Calculated properties

[DFT (PBEsol)] hexagonal Cu2 Te1 Y2 (P-6m2, No. 187), Cu-site Co (site 2 of 2), 1 in every 12 substituted: substitution energy = 0.20 eV
[MS0] rhombohedral Pd2 Sn1 Ti2 (R-3m, No. 166): calculated band gap = 0.00 eV
[DFT (PBEsol)] rhombohedral C1 Mn2 Zn1(11-20) surface (R3m, No. 160), 7.0 Å thick: magnetic moment = 0.94 μB/atom
[PET-OMat-S (machine-learned potential)] cubic In1 Ti3 (Pm-3m, No. 221), neutral In antisite on the Ti site, 32-site supercell, μ_In at the In-rich limit: formation energy = 0.19 eV
[r2SCAN+rVV10] tetragonal Ni1 Pt1 Ti1 Zn1(1 0 0) surface (I-4m2, No. 119), 3.8 Å thick (remark: doubtful): density of states within about 0.2 eV of the Fermi level = 0.417 states/eV per atom
[PBEsol+DMFT] rhombohedral O2 Sn1 V1 (R-3m, No. 166), Sn-site Pb, 14.3% Pb substitution: largest lasting moment of a d shell in the paramagnet = 1.957 μB, largest instantaneous moment of a d shell = 2.164 μB
[DFT-LDA] rhombohedral K1 S2 Sc1(11-20) surface (R-3m, No. 166), 3.8 Å thick: electron affinity = 2.82 eV
[DFT (PBEsol)] Sr2ZnGa2 (C2/m), (010) surface, 9.4 Å film: calculated band gap = 0.00 eV
[HISS] orthorhombic In2 S3(1 1 0) surface (Imm2, No. 44), 11.2 Å thick: calculated smallest direct gap = 3.300 eV [expt.: bulk In2 S3 (β, tetragonal, spinel type, I41/amd): smallest direct gap 2.03 eV]
[r2SCAN meta-GGA] tetragonal La4 Se5 Y1(0 0 1) surface (I4/m, No. 87), 9.0 Å thick: work function = 2.20 eV
[DFT-LDA] YAuCuIn, (110) film, about 10 Å thick, with Pt for the outermost Au: work function = 3.60 eV
[HSE12s] orthorhombic Ge3 Si1(0 1 0) surface (Pmm2, No. 25), H-terminated 6.5 Å slab: calculated smallest direct gap = 1.570 eV
[HSE06 hybrid DFT] monoclinic O2 Y1(0 1 0) surface (C2/m, No. 12), 3.7 Å thick: ionization potential = 5.53 eV
[r2SCAN meta-GGA] rhombohedral Ba1 Mo1 O3 (R-3m, No. 166), neutral vacant Mo site (site 1 of 2), 30-atom simulation cell: density of states within about 0.4 eV of the Fermi level = 0.239 states/eV per atom, spin polarisation near the Fermi level = 73.54 %, largest spin moment on one atom = 0.999 μB
[DFT (PBEsol)] trigonal Co1 Ni3 Pt2(11-20) surface (P3m1, No. 156), 5.3 Å thick: work function = 4.93 eV
[DFT (PBEsol)] monoclinic Ge3 Sn2 (C2/m, No. 12), neutral vacant Ge site (site 3 of 3), 30-site supercell, μ_Ge at the Ge-rich limit: formation energy = 1.24 eV
[MS1] tetragonal Ag1 F1 Pb1 Se1(1 0 0) surface (P4/nmm, No. 129), 12.3 Å thick: electron affinity = 3.30 eV
[r2SCAN meta-GGA] monoclinic Co1 Ge2 Ni7 Si2 (Pm, No. 6): density of states within about 0.4 eV of the Fermi level = 0.437 states/eV per atom
[DFT (PBEsol)] AlSiO3 (P-31m): electron effective mass = 1.06 m_e
[DFT (PBEsol)] orthorhombic O4 Sr2 W1 (Fmmm, No. 69): density of states within about 0.4 eV of the Fermi level = 0.344 states/eV per atom
[HLE16] Cs2Pt2NiSe4 (Fmmm), (110) surface, 8.5 Å film: calculated band gap = 0.00 eV
[r2SCAN+SOC] cubic B1 In1 Zr3 (Pm-3m, No. 221), B-site C, 12.5% C substitution: density of states within about 0.4 eV of the Fermi level = 0.520 states/eV per atom
[DFT-LDA] Pt2GeSi (Pmma), Ga substituting for Ge, 25% Ga: density of states within about 0.4 eV of the Fermi level = 0.152 states/eV per atom
[HSE06 hybrid DFT] monoclinic Li1 Nb1 O3 (Pm, No. 6), O-site F (2-fold site), 1 in every 18 substituted (remark: doubtful): net spin moment of the cell = 0.000 μB, largest spin moment on one atom = 0.093 μB